Mn at the (112̄1)[11̄00] symmetric tilt grain boundary of hcp Ru (on the Ru site under the strongest compression, 1 solute/0.84 nm²) was studied in r²SCAN (remark: this method missed its lab check), where its segregation energy from substitutional solution in bulk ruthenium (negative when the solute is bound) equals -0.11 eV.